Calculated properties

| compound | case | method | remark | Hf-177 isotropic HFCC [MHz] | ¹⁷⁷Hf anisotropic hyperfine parameter b (A∥ = a + 2b) [MHz] |
|---|---|---|---|---|---|
| monoclinic hafnium dioxide | Cd incorporated on the Hf sublattice (Cd_Hf), charge -1, spin 1/2, about C1 symmetry, nucleus: Hf with 7 O at 1.98 to 2.31 Å, 4.69 Å from the atom with the most spin | PBEsol on HSE06 geometries | this charge is never the stable one; the isotropic part lacks core polarization | 10.8 | 1.70 |